Relaxed structures from a DFT study of an adlayer of acac on Al/Ru-terminated RuAl(110)

They can include metastable forms and reference structures, such as a clean host or a free molecule. Learned potentials proposed many of the starting structures, and made any amorphous part.

A slab (Al56C25H35O10Ru56), relaxed in rev-vdW-DF2 with the first 56 atoms held:
182
Lattice="14.6617 0 0 -4.8872 12.0953 0 0 0 27.5" pbc="T T F"
Al 3.665 0 6
Al 10.996 0 6
Ru 1.222 0.864 6
Ru 8.553 0.864 6
Al 6.109 1.728 6
Al 13.44 1.728 6
Ru 3.665 2.592 6
Ru 10.996 2.592 6
Al 1.222 3.456 6
Al 8.553 3.456 6
Ru -1.222 4.32 6
Ru 6.109 4.32 6
Al 3.665 5.184 6
Al 10.996 5.184 6
Ru 1.222 6.048 6
Ru 8.553 6.048 6
Al -1.222 6.912 6
Al 6.109 6.912 6
Ru 3.665 7.776 6
Ru 10.996 7.776 6
Al 1.222 8.639 6
Al 8.553 8.639 6
Ru -1.222 9.503 6
Ru 6.109 9.503 6
Al -3.665 10.367 6
Al 3.665 10.367 6
Ru 1.222 11.231 6
Ru 8.553 11.231 6
Al 0 0 8.116
Al 7.331 0 8.116
Ru 4.887 0.864 8.116
Ru 12.218 0.864 8.116
Al 2.444 1.728 8.116
Al 9.774 1.728 8.116
Ru 0 2.592 8.116
Ru 7.331 2.592 8.116
Al 4.887 3.456 8.116
Al 12.218 3.456 8.116
Ru 2.444 4.32 8.116
Ru 9.774 4.32 8.116
Al 0 5.184 8.116
Al 7.331 5.184 8.116
Ru -2.444 6.048 8.116
Ru 4.887 6.048 8.116
Al 2.444 6.912 8.116
Al 9.774 6.912 8.116
Ru 0 7.776 8.116
Ru 7.331 7.776 8.116
Al -2.444 8.639 8.116
Al 4.887 8.639 8.116
Ru 2.444 9.503 8.116
Ru 9.774 9.503 8.116
Al 0 10.367 8.116
Al 7.331 10.367 8.116
Ru -2.444 11.231 8.116
Ru 4.887 11.231 8.116
Al 6.116 6.924 10.143
Al 8.561 8.674 10.119
Al 3.67 0 10.184
Al 6.072 1.677 10.171
Al 13.46 1.74 10.239
Ru 3.689 2.608 10.23
Al 1.242 3.472 10.187
Al 8.571 3.463 10.153
Al 3.628 5.154 10.213
Al 11.015 5.2 10.228
Ru 1.221 6.051 10.181
Ru 8.53 6.064 10.247
Al -1.244 6.902 10.205
Ru 11.012 7.793 10.24
Al 1.215 8.642 10.167
Ru -1.242 9.505 10.219
Al 3.67 10.374 10.232
Ru 1.208 11.211 10.197
Ru 8.558 11.243 10.221
Al 6.107 12.074 10.231
Ru 1.207 0.868 10.254
Ru 8.578 0.862 10.25
Ru 11.005 2.588 10.265
Ru -1.24 4.314 10.283
Ru 6.142 4.303 10.284
Ru 3.67 7.781 10.315
Ru 6.074 9.491 10.288
Al -3.695 10.354 10.27
Al 2.43 1.763 12.229
Ru 7.39 2.493 12.235
Ru 4.85 6.095 12.203
Al 9.847 6.85 12.232
Ru 0.025 7.765 12.217
Ru 7.396 7.845 12.183
Al 2.364 12.052 12.222
Ru 4.84 0.845 12.292
Ru 12.401 0.837 12.343
Ru 9.643 4.221 12.275
Al 0.095 5.206 12.252
Al 2.397 6.843 12.326
Ru 2.304 9.525 12.335
Al -0.046 10.403 12.262
Al 7.322 10.453 12.29
Al 9.916 1.665 12.383
Ru 0.037 2.684 12.398
Al 5.011 3.407 12.356
Al 12.04 3.491 12.431
Ru -2.399 6.066 12.358
Al -2.396 8.628 12.362
Ru 9.645 9.366 12.431
Ru -2.459 11.15 12.368
Ru 4.83 11.245 12.365
Al -4.855 12.037 12.379
Ru 2.504 4.308 12.491
Al 7.282 5.296 12.498
Al 4.894 8.632 12.536
O 5.76 4.759 13.661
O 2.955 7.99 13.729
O 9.228 0.883 13.939
O 11.683 2.125 13.876
O 4.492 2.525 13.907
O 12.683 4.503 13.856
O 8.553 5.129 13.91
O -3.673 12.085 13.935
O -2.831 7.946 14.035
O 5.15 9.667 14.095
C 7.987 1.462 14.219
C -0.749 3.95 14.233
C 4.73 5.493 14.245
C 12.85 1.6 14.345
C 7.871 2.884 14.281
C 8.993 3.857 14.275
H 0.254 8.031 14.278
C -3.219 10.832 14.32
C -0.669 2.518 14.402
C 3.382 3.259 14.353
C 3.486 4.705 14.408
C 10.576 8.428 14.381
C 10.348 9.839 14.412
C 2.264 8.951 14.453
H 6.977 3.224 14.822
H 2.051 11.726 14.794
H -0.067 5.9 14.869
H 0.16 2.159 15.019
C 0.936 8.516 15.027
H 9.5 10.152 15.04
C 7.093 0.662 15.137
H 2.78 5.192 15.091
H 9.799 6.518 15.078
H 6.082 6.937 15.095
H 6.118 1.16 15.229
H 2.303 1.545 15.153
C -0.088 4.866 15.239
C 4.45 9.92 15.226
H 7.166 11.867 15.154
H 10.795 4.484 15.329
H -1.391 11.544 15.257
C 12.739 0.574 15.44
C 5.174 6.382 15.376
C 9.846 7.568 15.38
H 0.397 9.381 15.437
C 3.127 9.651 15.388
C 2.7 2.515 15.477
C 9.906 3.857 15.479
H 0.928 4.559 15.493
H 8.82 7.931 15.538
C -2.221 10.851 15.457
H 4.389 7.105 15.638
H -1.823 9.838 15.605
H 13.729 0.145 15.651
H 10.234 2.832 15.69
H 1.084 7.777 15.838
H 1.898 3.09 15.951
H 7.574 0.612 16.133
H 5.351 11.661 16.067
H 3.472 2.326 16.245
H -0.708 4.855 16.155
H 5.394 5.766 16.269
H 10.399 7.624 16.337
H 2.67 9.977 16.325
C 5.228 10.594 16.311
H 12.368 1.053 16.366
H 9.337 4.231 16.351
H 6.23 10.147 16.404
H -2.729 11.161 16.392
H 4.71 10.515 17.275

A slab (Al56C25H35O10Ru56), relaxed in rev-vdW-DF2 with the first 56 atoms held:
182
Lattice="14.6617 0 0 -4.8872 12.0953 0 0 0 27.5" pbc="T T F"
Al 3.665 0 6
Al 10.996 0 6
Ru 1.222 0.864 6
Ru 8.553 0.864 6
Al 6.109 1.728 6
Al 13.44 1.728 6
Ru 3.665 2.592 6
Ru 10.996 2.592 6
Al 1.222 3.456 6
Al 8.553 3.456 6
Ru -1.222 4.32 6
Ru 6.109 4.32 6
Al 3.665 5.184 6
Al 10.996 5.184 6
Ru 1.222 6.048 6
Ru 8.553 6.048 6
Al -1.222 6.912 6
Al 6.109 6.912 6
Ru 3.665 7.776 6
Ru 10.996 7.776 6
Al 1.222 8.639 6
Al 8.553 8.639 6
Ru -1.222 9.503 6
Ru 6.109 9.503 6
Al -3.665 10.367 6
Al 3.665 10.367 6
Ru 1.222 11.231 6
Ru 8.553 11.231 6
Al 0 0 8.116
Al 7.331 0 8.116
Ru 4.887 0.864 8.116
Ru 12.218 0.864 8.116
Al 2.444 1.728 8.116
Al 9.774 1.728 8.116
Ru 0 2.592 8.116
Ru 7.331 2.592 8.116
Al 4.887 3.456 8.116
Al 12.218 3.456 8.116
Ru 2.444 4.32 8.116
Ru 9.774 4.32 8.116
Al 0 5.184 8.116
Al 7.331 5.184 8.116
Ru -2.444 6.048 8.116
Ru 4.887 6.048 8.116
Al 2.444 6.912 8.116
Al 9.774 6.912 8.116
Ru 0 7.776 8.116
Ru 7.331 7.776 8.116
Al -2.444 8.639 8.116
Al 4.887 8.639 8.116
Ru 2.444 9.503 8.116
Ru 9.774 9.503 8.116
Al 0 10.367 8.116
Al 7.331 10.367 8.116
Ru -2.444 11.231 8.116
Ru 4.887 11.231 8.116
Al 8.51 3.425 10.13
Al 1.209 3.451 10.144
Al 3.658 10.335 10.134
Ru 1.21 0.864 10.212
Al 6.114 1.719 10.239
Al 13.458 1.758 10.235
Ru 3.692 2.588 10.231
Ru 6.12 4.316 10.216
Al 11.053 5.237 10.162
Ru 8.562 6.06 10.223
Al -1.25 6.898 10.165
Al 6.117 6.901 10.186
Ru 3.638 7.734 10.239
Ru 10.986 7.797 10.22
Al 1.253 8.673 10.216
Al 8.585 8.661 10.218
Ru 6.124 9.504 10.211
Al -3.677 10.35 10.223
Ru 1.195 11.226 10.239
Al 6.098 12.083 10.17
Ru 8.559 0.871 10.265
Ru 10.969 2.602 10.311
Ru -1.224 4.309 10.262
Al 3.662 5.153 10.255
Ru 1.253 6.063 10.287
Ru -1.201 9.509 10.251
Ru 8.547 11.24 10.303
Al -1.213 12.086 10.253
Ru 9.713 4.304 12.113
Al 7.258 0.012 12.229
Al 2.434 1.687 12.211
Ru -0.044 7.92 12.239
Ru 7.34 7.857 12.242
Al 4.864 8.612 12.239
Ru 4.787 11.188 12.199
Al -0.015 0.11 12.332
Ru 12.258 0.835 12.28
Al 5.013 3.498 12.286
Al 0.018 5.26 12.322
Al 7.241 5.288 12.269
Ru 4.87 5.978 12.342
Ru -2.424 6.082 12.283
Al 9.824 6.899 12.322
Al -2.449 8.601 12.271
Ru -2.53 11.192 12.291
Ru 4.892 0.935 12.377
Ru 7.415 2.63 12.38
Al 12.113 3.53 12.387
Ru 2.385 4.179 12.387
Ru 2.486 9.547 12.4
Al 7.209 10.433 12.386
Al -0.072 10.482 12.431
Al 9.815 1.661 12.531
Ru 0.007 2.719 12.517
Al 2.443 6.9 12.516
Ru 9.832 9.372 12.597
O 8.765 5.72 13.53
O 11.37 2.226 13.688
O 0.936 6.698 13.759
O 4.565 2.668 13.861
O 12.684 4.455 13.912
O 7.133 9.246 13.937
O -3.849 11.86 13.918
O 3.746 6.806 13.958
O 8.659 1.533 14.059
C 9.119 4.467 14.127
O 0.53 10.938 14.148
C 0.56 7.975 14.234
C 12.391 1.498 14.307
C 3.306 3.118 14.263
C 7.828 3.753 14.292
C 4.19 5.55 14.328
C 1.758 8.838 14.343
H 8.477 11.247 14.305
C 13.661 2.257 14.389
C -0.875 3.708 14.363
C 3.094 4.536 14.365
C 8.44 9.102 14.405
C 1.732 10.266 14.389
C 9.112 10.36 14.408
C -4.143 10.581 14.385
C 7.679 2.36 14.519
H 7.059 4.359 14.784
H 2.795 1.114 14.912
H 2.575 8.385 14.917
H -0.264 1.749 15.026
H 2.248 4.828 15.002
H -2.134 10.329 15.087
H 3.109 11.834 15.086
H 6.163 0.963 15.232
H 10.881 5.199 15.152
H 8.078 7.135 15.216
H -1.284 7.349 15.189
H 11.053 0.098 15.268
C 2.712 2.153 15.262
C 9.994 4.582 15.346
H 0.183 5.355 15.331
H 5.906 6.333 15.403
C -0.388 7.95 15.402
C -3.158 10.097 15.415
C 2.687 10.876 15.393
C 11.908 0.742 15.521
H 1.661 2.359 15.48
C 8.587 8.066 15.489
C 6.742 1.832 15.564
H 10.334 3.582 15.649
C -0.233 4.37 15.56
C 5.073 5.632 15.553
H -3.237 9.019 15.591
H -0.682 8.976 15.649
H 3.524 10.182 15.555
H 9.639 7.837 15.699
H 5.458 4.643 15.835
H 6.039 2.617 15.857
H 12.704 0.125 15.959
H 0.545 3.748 16.015
H 3.291 2.239 16.201
H 9.411 5.015 16.181
H 11.589 1.466 16.295
H -1.033 4.506 16.311
H 0.128 7.526 16.285
H 4.462 5.998 16.4
H 8.122 8.464 16.41
H -3.343 10.627 16.369
H 2.156 11.013 16.355
H 7.335 1.545 16.451

A slab (Al56C30H42O12Ru56), relaxed in rev-vdW-DF2 with the first 56 atoms held:
196
Lattice="14.6617 0 0 -4.8872 12.0953 0 0 0 27.5" pbc="T T F"
Al 3.665 0 6
Al 10.996 0 6
Ru 1.222 0.864 6
Ru 8.553 0.864 6
Al 6.109 1.728 6
Al 13.44 1.728 6
Ru 3.665 2.592 6
Ru 10.996 2.592 6
Al 1.222 3.456 6
Al 8.553 3.456 6
Ru -1.222 4.32 6
Ru 6.109 4.32 6
Al 3.665 5.184 6
Al 10.996 5.184 6
Ru 1.222 6.048 6
Ru 8.553 6.048 6
Al -1.222 6.912 6
Al 6.109 6.912 6
Ru 3.665 7.776 6
Ru 10.996 7.776 6
Al 1.222 8.639 6
Al 8.553 8.639 6
Ru -1.222 9.503 6
Ru 6.109 9.503 6
Al -3.665 10.367 6
Al 3.665 10.367 6
Ru 1.222 11.231 6
Ru 8.553 11.231 6
Al 0 0 8.116
Al 7.331 0 8.116
Ru 4.887 0.864 8.116
Ru 12.218 0.864 8.116
Al 2.444 1.728 8.116
Al 9.774 1.728 8.116
Ru 0 2.592 8.116
Ru 7.331 2.592 8.116
Al 4.887 3.456 8.116
Al 12.218 3.456 8.116
Ru 2.444 4.32 8.116
Ru 9.774 4.32 8.116
Al 0 5.184 8.116
Al 7.331 5.184 8.116
Ru -2.444 6.048 8.116
Ru 4.887 6.048 8.116
Al 2.444 6.912 8.116
Al 9.774 6.912 8.116
Ru 0 7.776 8.116
Ru 7.331 7.776 8.116
Al -2.444 8.639 8.116
Al 4.887 8.639 8.116
Ru 2.444 9.503 8.116
Ru 9.774 9.503 8.116
Al 0 10.367 8.116
Al 7.331 10.367 8.116
Ru -2.444 11.231 8.116
Ru 4.887 11.231 8.116
Al 1.207 3.448 10.111
Al 8.501 3.434 10.121
Al 10.999 0.025 10.179
Ru 1.206 0.869 10.23
Al 6.123 1.701 10.192
Al 13.456 1.761 10.209
Ru 3.699 2.599 10.211
Ru 6.106 4.324 10.181
Al 3.662 5.176 10.25
Al 11.053 5.245 10.187
Ru 8.543 6.051 10.229
Al -1.263 6.874 10.181
Al 6.105 6.906 10.19
Al 8.517 8.645 10.157
Al 1.296 8.682 10.181
Ru 6.089 9.516 10.234
Al -3.679 10.353 10.231
Al 3.646 10.365 10.222
Ru 8.578 11.231 10.243
Al -1.208 12.089 10.221
Ru 8.58 0.871 10.302
Ru 10.948 2.617 10.34
Ru -1.23 4.311 10.284
Ru 1.246 6.043 10.274
Ru 3.646 7.759 10.276
Ru 11 7.804 10.254
Ru -1.19 9.5 10.29
Ru 1.193 11.212 10.251
Ru 9.698 4.245 12.131
Ru -0.006 7.874 12.143
Al 2.468 1.646 12.211
Al 7.245 10.601 12.198
Ru 4.918 0.949 12.306
Ru 12.327 0.92 12.269
Ru 7.404 2.588 12.31
Al 5.035 3.5 12.275
Ru 2.395 4.13 12.329
Al 0.019 5.241 12.34
Al 7.257 5.238 12.284
Ru -2.423 6.11 12.345
Al 9.781 6.825 12.277
Al 4.872 8.546 12.286
Al -2.393 8.659 12.33
Ru -2.52 11.168 12.33
Al 2.375 12.07 12.264
Al 14.641 0.017 12.351
Ru 0.056 2.701 12.441
Al 12.144 3.603 12.424
Ru 4.897 5.944 12.354
Ru 7.256 7.825 12.352
Ru 9.751 9.333 12.419
Ru 4.807 11.236 12.358
Al 2.468 6.795 12.498
Ru 2.319 9.475 12.523
Al -0.075 10.515 12.495
Al 9.859 1.665 12.675
O 8.711 5.576 13.614
O 7.871 9.444 13.553
O 11.533 2.285 13.718
O 0.948 6.594 13.701
O 4.592 2.616 13.823
O 3.939 9.061 13.841
O -1.818 4.506 13.946
O -2.828 7.861 13.932
O -3.727 12.079 13.884
O 3.744 6.669 14.008
C 6.62 9.047 14.061
C 5.845 10.34 14.091
C 3.305 3.02 14.205
C 9.078 4.306 14.151
C 0.352 7.771 14.201
O 9.023 1.458 14.33
C 12.561 1.543 14.305
C -0.828 2.282 14.32
C 7.829 3.518 14.29
C -0.706 3.729 14.342
C 3.063 4.427 14.302
C 4.167 5.408 14.315
C 10.618 8.409 14.334
C 10.44 9.832 14.332
C 4.438 10.287 14.254
C -3.186 10.874 14.339
C 1.392 8.844 14.448
O 0.005 10.748 14.444
C 7.855 2.119 14.514
H 6.366 11.057 14.726
H 6.998 4.052 14.759
H -0.075 1.76 14.926
H 2.223 4.713 14.945
H 9.556 10.149 14.911
H 3.017 1.056 14.955
H 2.218 8.425 15.05
H 6.457 0.557 15.098
C 0.776 9.985 15.103
H 10.921 4.872 15.178
H -1.254 6.667 15.161
H 9.568 6.698 15.241
C 2.793 2.079 15.257
C 9.991 4.317 15.352
H 0.454 5.255 15.427
H 6 5.853 15.426
H 7.278 7.445 15.366
C -0.569 7.494 15.361
C 6.64 8.337 15.387
H 2.769 11.097 15.353
C 6.871 1.501 15.471
H 1.723 2.159 15.453
C 5.051 5.323 15.542
C 9.993 7.668 15.493
C 3.82 10.843 15.495
H 11.125 0.59 15.609
C 12.179 0.89 15.611
H 6.027 2.177 15.641
H 10.247 3.279 15.596
C -0.05 4.299 15.582
H 5.611 8.038 15.627
H -1.171 8.377 15.591
C -2.523 10.954 15.703
H -1.614 11.552 15.747
H 12.822 0.025 15.834
H 5.252 4.271 15.784
H 4.336 11.755 15.809
H 0.653 3.592 16.032
H 9.225 8.281 15.975
H -2.279 9.935 16.032
H 3.342 2.289 16.195
H 9.456 4.747 16.221
H 0.05 7.253 16.249
H 10.804 7.501 16.226
H 7.002 9.019 16.181
H -0.865 4.467 16.311
H 3.902 10.08 16.293
H 7.387 1.311 16.43
H 12.31 1.623 16.43
H 4.505 5.764 16.399
H -3.265 11.361 16.416
C 0.874 10.217 16.585
H 0.896 11.289 16.826
H 1.735 9.706 17.028
H -0.039 9.799 17.043

A slab (Al56C30H42O12Ru56), relaxed in rev-vdW-DF2 with the first 56 atoms held:
196
Lattice="14.6617 0 0 -4.8872 12.0953 0 0 0 27.5" pbc="T T F"
Al 3.665 0 6
Al 10.996 0 6
Ru 1.222 0.864 6
Ru 8.553 0.864 6
Al 6.109 1.728 6
Al 13.44 1.728 6
Ru 3.665 2.592 6
Ru 10.996 2.592 6
Al 1.222 3.456 6
Al 8.553 3.456 6
Ru -1.222 4.32 6
Ru 6.109 4.32 6
Al 3.665 5.184 6
Al 10.996 5.184 6
Ru 1.222 6.048 6
Ru 8.553 6.048 6
Al -1.222 6.912 6
Al 6.109 6.912 6
Ru 3.665 7.776 6
Ru 10.996 7.776 6
Al 1.222 8.639 6
Al 8.553 8.639 6
Ru -1.222 9.503 6
Ru 6.109 9.503 6
Al -3.665 10.367 6
Al 3.665 10.367 6
Ru 1.222 11.231 6
Ru 8.553 11.231 6
Al 0 0 8.116
Al 7.331 0 8.116
Ru 4.887 0.864 8.116
Ru 12.218 0.864 8.116
Al 2.444 1.728 8.116
Al 9.774 1.728 8.116
Ru 0 2.592 8.116
Ru 7.331 2.592 8.116
Al 4.887 3.456 8.116
Al 12.218 3.456 8.116
Ru 2.444 4.32 8.116
Ru 9.774 4.32 8.116
Al 0 5.184 8.116
Al 7.331 5.184 8.116
Ru -2.444 6.048 8.116
Ru 4.887 6.048 8.116
Al 2.444 6.912 8.116
Al 9.774 6.912 8.116
Ru 0 7.776 8.116
Ru 7.331 7.776 8.116
Al -2.444 8.639 8.116
Al 4.887 8.639 8.116
Ru 2.444 9.503 8.116
Ru 9.774 9.503 8.116
Al 0 10.367 8.116
Al 7.331 10.367 8.116
Ru -2.444 11.231 8.116
Ru 4.887 11.231 8.116
Al 1.214 3.457 10.104
Al 3.692 0.011 10.17
Al 10.986 0.014 10.161
Al 6.096 1.715 10.193
Al 13.45 1.761 10.231
Ru 3.663 2.598 10.235
Al 8.553 3.471 10.191
Ru -1.233 4.328 10.237
Ru 6.106 4.29 10.218
Al 11.013 5.205 10.229
Ru 8.542 6.054 10.215
Al -1.213 6.908 10.237
Al 6.108 6.896 10.188
Ru 11.019 7.777 10.243
Al 8.534 8.644 10.196
Al 1.213 8.664 10.171
Ru -1.214 9.497 10.216
Ru 6.096 9.495 10.231
Al -3.688 10.326 10.226
Al 3.659 10.373 10.213
Ru 1.223 11.236 10.186
Ru 1.179 0.842 10.277
Ru 8.544 0.882 10.292
Ru 10.965 2.59 10.261
Al 3.67 5.162 10.252
Ru 1.285 6.065 10.257
Ru 3.625 7.752 10.3
Ru 8.597 11.235 10.281
Al -0.012 5.266 12.226
Al 9.788 6.857 12.234
Al 7.288 10.495 12.207
Ru -2.395 11.094 12.239
Ru 4.889 0.841 12.279
Ru 12.249 0.949 12.28
Al 2.459 1.621 12.258
Ru 7.299 2.596 12.349
Al 4.942 3.43 12.319
Al 12.144 3.468 12.267
Ru 9.643 4.385 12.336
Al 7.275 5.205 12.252
Ru 4.907 5.909 12.334
Ru 0.116 7.839 12.285
Al 4.925 8.499 12.307
Al -2.326 8.568 12.283
Ru 2.406 9.527 12.28
Al 0.034 10.419 12.26
Al 2.415 12.056 12.312
Al 9.818 1.643 12.435
Ru 0.076 2.724 12.406
Ru 2.318 4.182 12.401
Ru -2.429 6.039 12.393
Ru 7.315 7.768 12.392
Ru 4.898 11.196 12.364
Al 0.025 0.023 12.544
Ru 9.848 9.403 12.472
Al 2.45 6.787 12.728
O 7.881 9.379 13.634
O 8.199 1.104 13.74
O 1.476 0.056 13.849
O 10.159 2.891 13.807
O 3.831 9.057 13.782
O 13.32 0.05 13.934
O 4.413 2.566 13.885
O 12.525 4.235 13.892
O 3.922 6.678 14.027
O -2.669 7.883 13.967
O 1.25 7.225 14.137
C 6.626 9.006 14.145
C 4.382 10.244 14.242
C 5.807 10.28 14.151
C -2.89 10.913 14.249
C 12.86 1.312 14.287
C 3.212 3.086 14.344
C -0.926 3.731 14.329
C 4.264 5.392 14.32
C 10.786 8.49 14.325
C 7.393 2.02 14.406
C -0.703 2.314 14.355
C 7.861 3.367 14.384
C 9.279 3.777 14.356
C 3.076 4.509 14.357
C -3.976 9.92 14.383
H 9.492 6.817 14.837
H 6.301 11.013 14.801
H 7.237 4.064 14.943
H 5.88 0.605 15.017
H 0.133 1.998 14.995
H 2.286 4.89 15.016
H -0.308 5.676 15.04
H 9.826 10.289 14.967
H -1.096 11.79 15.058
H -0.93 7.925 15.223
H 2.564 10.891 15.214
H 10.997 0.779 15.314
H 2.36 1.292 15.275
H 6.143 5.767 15.349
C 9.988 7.677 15.306
C -1.817 10.999 15.301
C 6.469 1.441 15.427
C -0.345 4.634 15.377
C 1.148 7.665 15.406
H -1.269 10.052 15.356
C 3.644 10.838 15.408
C 11.937 1.318 15.487
C 2.636 2.319 15.507
H 10.783 4.88 15.453
C 5.195 5.244 15.501
H 7.288 7.437 15.489
C 6.636 8.318 15.482
C 9.797 4.427 15.614
H 4.022 11.838 15.649
H 5.386 4.182 15.692
H 0.642 4.324 15.728
H 5.612 8.002 15.72
H 5.78 2.196 15.814
H 11.688 2.352 15.751
H 3.238 7.973 15.758
H 9.235 8.296 15.803
H 1.77 2.833 15.938
C -0.07 8.053 15.889
H 9.093 5.179 15.992
H 10.68 7.282 16.068
H -1.034 4.597 16.243
H 12.465 0.856 16.343
H 7.076 1.059 16.266
H 3.421 2.3 16.285
C 2.366 7.551 16.267
H 6.974 9.021 16.268
H 3.8 10.189 16.288
H -2.26 11.205 16.295
H 9.887 3.646 16.392
H 4.706 5.661 16.401
H 2.579 6.485 16.456
H -2.493 8.771 16.948
H 2.185 8.054 17.223
C -0.357 8.481 17.259
H -2.06 7.255 17.75
C -1.81 8.327 17.686
O 0.465 8.933 18.063
H -1.959 8.793 18.666

A slab (Al56C30H42O12Ru56), relaxed in rev-vdW-DF2 with the first 56 atoms held:
196
Lattice="14.6617 0 0 -4.8872 12.0953 0 0 0 27.5" pbc="T T F"
Al 3.665 0 6
Al 10.996 0 6
Ru 1.222 0.864 6
Ru 8.553 0.864 6
Al 6.109 1.728 6
Al 13.44 1.728 6
Ru 3.665 2.592 6
Ru 10.996 2.592 6
Al 1.222 3.456 6
Al 8.553 3.456 6
Ru -1.222 4.32 6
Ru 6.109 4.32 6
Al 3.665 5.184 6
Al 10.996 5.184 6
Ru 1.222 6.048 6
Ru 8.553 6.048 6
Al -1.222 6.912 6
Al 6.109 6.912 6
Ru 3.665 7.776 6
Ru 10.996 7.776 6
Al 1.222 8.639 6
Al 8.553 8.639 6
Ru -1.222 9.503 6
Ru 6.109 9.503 6
Al -3.665 10.367 6
Al 3.665 10.367 6
Ru 1.222 11.231 6
Ru 8.553 11.231 6
Al 0 0 8.116
Al 7.331 0 8.116
Ru 4.887 0.864 8.116
Ru 12.218 0.864 8.116
Al 2.444 1.728 8.116
Al 9.774 1.728 8.116
Ru 0 2.592 8.116
Ru 7.331 2.592 8.116
Al 4.887 3.456 8.116
Al 12.218 3.456 8.116
Ru 2.444 4.32 8.116
Ru 9.774 4.32 8.116
Al 0 5.184 8.116
Al 7.331 5.184 8.116
Ru -2.444 6.048 8.116
Ru 4.887 6.048 8.116
Al 2.444 6.912 8.116
Al 9.774 6.912 8.116
Ru 0 7.776 8.116
Ru 7.331 7.776 8.116
Al -2.444 8.639 8.116
Al 4.887 8.639 8.116
Ru 2.444 9.503 8.116
Ru 9.774 9.503 8.116
Al 0 10.367 8.116
Al 7.331 10.367 8.116
Ru -2.444 11.231 8.116
Ru 4.887 11.231 8.116
Al 10.987 0.036 10.148
Al 1.229 3.45 10.094
Al 3.699 0.029 10.22
Ru 8.539 0.864 10.212
Al 6.072 1.706 10.236
Al 13.447 1.75 10.242
Ru 10.993 2.616 10.202
Al 8.555 3.455 10.169
Ru -1.229 4.323 10.235
Al 3.654 5.166 10.221
Al 11.011 5.21 10.218
Ru 1.251 6.059 10.19
Al -1.232 6.901 10.234
Al 6.121 6.921 10.191
Al 8.523 8.643 10.181
Al 1.236 8.66 10.229
Ru -1.237 9.481 10.209
Ru 6.073 9.515 10.233
Al -3.696 10.324 10.227
Ru 1.215 11.229 10.195
Ru 1.195 0.841 10.265
Ru 3.681 2.587 10.255
Ru 6.131 4.324 10.261
Ru 8.552 6.035 10.299
Ru 3.642 7.801 10.292
Ru 11.007 7.78 10.28
Al 3.643 10.374 10.26
Ru 8.588 11.248 10.267
Al 7.299 0.021 12.231
Al 9.857 1.73 12.24
Al 0.03 5.256 12.224
Al -0.018 10.419 12.165
Al 7.229 10.566 12.154
Ru 12.236 0.985 12.332
Al 2.478 1.616 12.254
Ru 7.441 2.523 12.279
Al 12.132 3.448 12.264
Al 4.961 3.466 12.284
Ru 9.771 4.301 12.346
Ru 4.849 5.985 12.277
Al 9.783 6.887 12.339
Ru 0.084 7.746 12.303
Ru -2.425 11.084 12.259
Ru 0.095 2.73 12.377
Ru 2.349 4.173 12.369
Al 7.276 5.279 12.424
Ru -2.422 6.009 12.366
Al 2.424 6.836 12.373
Ru 7.234 7.848 12.392
Al -2.364 8.548 12.396
Al 4.814 8.611 12.384
Ru 4.85 11.327 12.375
Al 0.006 0.053 12.492
Ru 4.905 0.846 12.514
Ru 9.795 9.392 12.455
Ru 2.318 9.584 12.505
O 7.868 9.466 13.551
O 1.451 0.13 13.803
O 6.916 4.014 13.779
O 12.631 4.25 13.832
O 8.952 5.745 13.842
O 13.339 0.096 13.948
O 4.504 2.705 13.894
O 3.659 6.811 13.887
O 3.865 9.241 13.965
H -0.259 9.956 14.017
O -2.777 8.005 14.131
C 6.619 9.129 14.116
C 5.872 10.438 14.118
C 4.149 5.571 14.246
C 12.931 1.371 14.303
C -0.611 2.343 14.337
C 7.755 3.075 14.308
C 3.278 3.182 14.326
C 9.191 3.411 14.318
C -0.8 3.765 14.264
C 3.052 4.591 14.324
C 10.544 10.04 14.315
C 4.459 10.459 14.27
C -2.996 10.98 14.272
C 9.726 4.735 14.419
O 0.368 7.703 14.424
C 10.675 8.621 14.438
C 0.796 9.989 14.428
O 5.382 0.211 14.479
H 6.436 11.161 14.717
H 9.79 2.66 14.846
H 9.677 10.454 14.853
H 0.227 2.02 14.97
H 2.227 4.934 14.962
H -0.068 5.703 14.992
C 0.968 8.673 14.994
C 0.79 11.263 15.134
H 2.88 11.632 15.149
H 2.516 1.339 15.209
H 11.36 5.92 15.244
C -0.241 4.673 15.332
H 6.01 6.073 15.268
H 11.115 0.837 15.396
H 6.183 2.111 15.412
C 5.068 5.551 15.447
H 9.37 7.139 15.44
C 3.867 11.239 15.399
C 12.046 1.397 15.53
C 2.734 2.372 15.472
C 10.681 5.103 15.51
H 7.281 7.596 15.508
C 6.656 8.495 15.478
H -1.421 11.754 15.544
C 7.219 2.429 15.557
C 9.93 8.055 15.628
C -2.208 11.002 15.551
H 4.513 12.091 15.643
H 5.299 4.51 15.703
H 2.86 8.17 15.749
H -1.786 10.002 15.733
H 11.797 2.432 15.789
H 11.274 4.227 15.783
H 0.67 4.274 15.786
H 5.629 8.228 15.759
H 7.835 1.573 15.853
H 1.84 2.825 15.911
H 9.24 8.807 16.021
H -1.007 4.721 16.129
H 3.523 2.375 16.248
C 1.843 8.322 16.157
H 7.04 9.221 16.219
H 4.549 6.017 16.307
H 3.792 10.598 16.298
H 12.6 0.963 16.385
H 7.264 3.171 16.379
H 10.088 5.396 16.396
H 10.684 7.849 16.407
H -2.897 11.23 16.388
H 1.498 7.376 16.595
C 0.847 11.415 16.638
H 5.432 0.34 16.902
H 1.895 9.098 16.928
H 1.85 11.235 17.046
H 0.163 10.698 17.117
